{"formula": "Pm₂UO₆", "sg": "Immm", "xc": "r²SCAN", "electrons per atom (filled shells, Pm 5d)": 1.2, "band centre from the valence band top (filled shells, Pm 5d) [eV]": -2.68, "electrons per atom (filled shells, U 6d)": 1.5, "band centre from the valence band top (filled shells, U 6d) [eV]": -3.50, "electrons per atom (filled shells, U 5f)": 2.4, "band centre from the valence band top (filled shells, U 5f) [eV]": -1.80}
{"formula": "Sr₃Ce₂UP₆", "sg": "C2/m", "xc": "r²SCAN+rVV10", "largest spin moment within a sphere [μB]": 1.47}
{"formula": "FrCmCl₄", "sg": "P-1", "xc": "r²SCAN+rVV10 shifted to the HSE06 gap", "onset of direct absorption at 1 per μm [eV]": 6.03, "theoretical onset above band gap [eV]": 0.13, "onset of direct absorption at 10 per μm [eV]": 6.17, "direct absorption at 589 nm [per μm]": 0.00, "efficiency of an ideal solar cell 0.5 μm thick by direct absorption [%]": 0.0}
{"formula": "Cs₃Rb₂Cl₃F₂", "sg": "I4/mmm", "xc": "r²SCAN+rVV10", "mean Bader charge (Cs) [e]": 0.86, "mean Bader charge (Rb) [e]": 0.88, "mean Bader charge (Cl) [e]": -0.86, "mean Bader charge (F) [e]": -0.88}
{"formula": "YTiGe", "sg": "P4/nmm", "xc": "r²SCAN", "resistivity times mean free path along worst axis [×10⁻¹⁶ Ω m²]": 64.2, "spin polarisation of current [%]": -15}
{"formula": "BaCaNi", "sg": "C2/m", "xc": "r²SCAN+rVV10", "electrons per atom (filled shells, Ba 5p)": 6.0, "band centre from the Fermi level (filled shells, Ba 5p) [eV]": -14.09, "electrons per atom (filled shells, Ni 3d)": 9.1, "band centre from the Fermi level (filled shells, Ni 3d) [eV]": -1.60}
{"formula": "Ti₆CoZn₅", "sg": "Immm", "xc": "r²SCAN", "states at the Fermi level [per eV per atom]": 0.42}
{"formula": "Ti₂Cr₃Si", "sg": "P6₃/mmc", "xc": "r²SCAN", "net moment [μB per atom]": 0.00}
{"formula": "CaTaWO6", "sg": "P42nm", "xc": "r²SCAN+U shifted to the HSE06 gap", "refractive index at long wavelengths": 2.32, "electronic permittivity": 5.38, "refractive index at 589 nm": 2.34, "birefringence at long wavelengths": 0.012, "birefringence at 589 nm": 0.187, "onset of direct absorption at 1 per μm [eV]": 1.61}
{"formula": "SrAlB3O7", "sg": "Cmme", "xc": "r²SCAN", "elastic constant (C44) [GPa]": 140, "elastic constant (C55) [GPa]": 107, "elastic constant (C66) [GPa]": 127}
{"formula": "Ca₄IrCu", "sg": "C2/c", "xc": "r²SCAN", "mean Bader basin volume (Ca) [Å³]": 18.8, "mean Bader basin volume (Ir) [Å³]": 41.8, "mean Bader basin volume (Cu) [Å³]": 50.4}
{"formula": "Ca2Zn", "sg": "I4/mcm", "xc": "r²SCAN", "field gradient Vzz (Ca) [×10²¹ V/m²]": 2.22, "field gradient's asymmetry (Ca)": 0.32, "quadrupole coupling size (Ca) [MHz]": 2.19, "highest NQR line (Ca) [MHz]": 0.463, "field gradient Vzz (Zn) [×10²¹ V/m²]": 0.74, "field gradient's asymmetry (Zn)": 0.00}
{"formula": "La3ZrPd12", "sg": "P4/mmm", "xc": "r²SCAN", "colour CIELAB (L*)": 79, "colour CIELAB (a*)": -3, "colour CIELAB (b*)": 3, "colour CIELAB (C*)": 4}
{"formula": "Ba2SrF8", "sg": "C2/m", "xc": "r²SCAN", "net moment [μB per atom]": 0.00}
{"formula": "Ca₂SiSe₄", "sg": "Ama2", "xc": "r²SCAN+rVV10", "mean Bader basin volume (Ca) [Å³]": 14.6, "mean Bader basin volume (Si) [Å³]": 7.9, "mean Bader basin volume (Se) [Å³]": 35.5}
{"formula": "KAl(CO₃)(OH)₂", "sg": "Cmcm", "xc": "r²SCAN", "mean Bader charge (K) [e]": 0.89, "mean Bader charge (Al) [e]": 2.60, "mean Bader charge (H) [e]": 0.63, "mean Bader charge (C) [e]": 2.35, "mean Bader charge (O) [e]": -1.42}
{"formula": "BaHfWN₄", "sg": "P2₁/m", "xc": "r²SCAN", "electrons per atom (filled shells, N 2p)": 4.2, "band centre from the valence band top (filled shells, N 2p) [eV]": -2.38}
{"formula": "Ti6Be23", "sg": "Fm-3m", "xc": "r²SCAN", "energy of formation [eV per atom]": -0.22}
{"formula": "Pd₂AuGa", "sg": "P4/mmm", "xc": "r²SCAN", "states at the Fermi level [per eV per atom]": 0.30}
{"formula": "Ta₃Ru₅", "sg": "Pbam", "xc": "r²SCAN", "reflectance (450 nm) [%]": 58, "reflectance (550 nm) [%]": 55, "reflectance (633 nm) [%]": 53, "reflectance (650 nm) [%]": 53}
{"formula": "ScZr₂Zn", "sg": "P4mm", "xc": "r²SCAN", "energy of formation [eV per atom]": -0.16}
{"formula": "Y₂HgI₆", "sg": "P-31m", "xc": "r²SCAN+rVV10", "electron density of states mass [m_e]": 2.6, "effective density of conduction states at 300 K [per cm³]": 1e+20, "distance to the next conduction band [eV]": 0.00, "hole mass [m_e]": 0.59, "hole density of states mass [m_e]": 0.58, "effective density of valence states at 300 K [per cm³]": 1.1e+19}
{"formula": "YbAg3Al2", "sg": "Cmmm", "xc": "r²SCAN", "field gradient Vzz (Al) [×10²¹ V/m²]": 0.77, "field gradient's asymmetry (Al)": 0.87, "quadrupole coupling size (Al) [MHz]": 2.74, "highest NQR line (Al) [MHz]": 0.740}
{"formula": "La₂NiPtSi₄", "sg": "Amm2", "xc": "r²SCAN", "interband ε2 (3 eV)": 9.6, "interband ε2 (5 eV)": 9.8}
{"formula": "Sr₂Ag₃AuGa₄", "sg": "P-4m2", "xc": "r²SCAN", "width of hyperbolic range [eV]": 0.00, "mean interband ε2 from 800 to 2500 nm": 39}
{"formula": "Hf₂TiCu₂Zn₅", "sg": "P4/mbm", "xc": "r²SCAN", "magnetisation [T]": 0.086, "spin polarisation at Fermi level [%]": -1}
{"formula": "DyWB₄", "sg": "Pbam", "xc": "r²SCAN", "remark": "4f levels left out", "energy above hull [meV/atom]": 0.0, "density [g/cm³]": 10.21, "formation energy with spin-orbit coupling [eV/atom]": -0.644}
{"formula": "CaCrF₅", "sg": "Immm", "xc": "r²SCAN+U", "distance to the next valence band of its spin [eV]": 0.03}
{"formula": "C15 PrOs₂", "xc": "r²SCAN", "states at the Fermi level [per eV per atom]": 1.14}
{"formula": "SrCaMnTiO₆", "sg": "P2₁", "xc": "r²SCAN+U", "bulk modulus [GPa]": 191}
{"formula": "orthorhombic MnFeP", "xc": "r²SCAN", "bulk modulus [GPa]": 188}
{"formula": "Hf2ZnGa", "sg": "Amm2", "xc": "r²SCAN", "elastic constant (C44) [GPa]": 83.0, "elastic constant (C55) [GPa]": 84.9, "elastic constant (C66) [GPa]": 130}